First-principles data

| formula | space group | theory | computed VBM–CBM gap [eV] | observed |
|---|---|---|---|---|
| orthorhombic Li₂SiO₃ | Cmc2₁ | DFT (r2SCAN) | 6.07 | - |
| monoclinic Sr₂Sc₂O₅ | C2/m | GW (G₀W₀@r2SCAN) | 5.80 | - |
| Magnéli phase V₄O₇ | - | hybrid DFT (HSE06) | 1.95 | band gap 0.15 eV |
| tetragonal Pd₄AuBi | P4/mmm | DFT (r2SCAN) | 0.00 | - |
| monoclinic ZnBe₂Te₃ | Cc | G0W0 with spin-orbit coupling | 2.90 | - |
| rhombohedral CdGa₄As₄S | R3m | hybrid DFT (HSE06) | 1.24 | - |
| chalcopyrite MgSnP₂ | - | DD-r2SCANH with spin-orbit coupling | 2.35 | - |
| orthorhombic Ba₄Y₂Fe₂O₁₁ | Pmc2₁ | hybrid DFT (HSE06) | 2.01 | - |
| CaV2O5 | Pmmn | r2SCANh | 2.52 | - |
| triclinic Na₄TeO₅ | P1̄ | hybrid DFT (HSE06) | 4.02 | - |
| orthorhombic BaNi₂Si₂ | Cmcm | DFT (r2SCAN) | 0.00 | - |
| KAsO2 | Cc | hybrid DFT (HSE06) | 4.41 | - |